First-principles data

| formula | space group | method | electron effective mass m* [m₀] |
|---|---|---|---|
| Tl2BrCl | P4/mmm | optB88-vdW | 0.26 |
| ZnK₂H₂Br₂ | P4/mmm, No. 123 | AM05+U | 0.52 |